DFT results

r²SCAN run on rhombohedral Sn₄Pt₂Mn (space group R3̄m), point defect Co_Pt, 1/8 substitution finished: a = 4.340 Å, lattice constant c = 27.36 Å, mean dopant–neighbour distance over the 8 closest atoms = 2.653 Å, relative change in mean atomic volume = -1.592 %